Simulation summary

Crystal	Symmetry	Case	Theory	Remark	C44 [GPa]	ν_VRH	v_L (polycrystal) [km s⁻¹]	Polycrystalline shear wave velocity [km s⁻¹]	Elastic Debye temperature θ_D [K]
V8Ni	I4/mmm	-	MEAM (force field)	-	68.10	0.333	6.277	3.139	442.7
BaBi2O6	P-31m	-	MACE-MPA-0 (machine-learned potential)	-	21.18	0.323	3.818	1.952	245.9
MnFe4Pd4Ni	P4mm	-	PET-OMat-S (machine-learned potential)	-	95.91	0.287	5.063	2.765	385.7
Cu2CoGeTe4	I-42m	-	PET-OMat-S (machine-learned potential)	not the ground state	18.19	0.335	3.050	1.520	169.9
sodium titanium disulfide	P-3m1	-	PET-OMat-S (machine-learned potential)	-	31.86	0.232	5.773	3.410	425.1
Sc3In3SnSe8	R-3m	-	MACE-MPA-0 (machine-learned potential)	-	15.51	0.251	3.402	1.960	214.0
MgZrCoIn	F-43m	-	DFT-r2SCAN	-	69.37	0.301	5.069	2.702	349.9
Ti2IrSi2	P4/mbm	-	SevenNet-0 (machine-learned potential)	-	53.83	0.368	5.306	2.423	331.3
RuIn2	I4/mcm	fixed RuSn2 cell	PET-MAD-S 1.6 (machine-learned potential)	doubtful	69.68	0.309	5.224	2.746	339.7
ZrTa2SiC4	P3m1	-	PET-MAD-S 1.6 (machine-learned potential)	-	82.50	0.305	6.154	3.257	452.9
Ti5Pb4	I4/mmm	-	MACE-MPA-0 (machine-learned potential)	-	56.97	0.301	3.812	2.032	247.8
Hf2InN	R3m	-	PET-OMAD-S (machine-learned potential)	-	72.01	0.281	4.381	2.419	315.5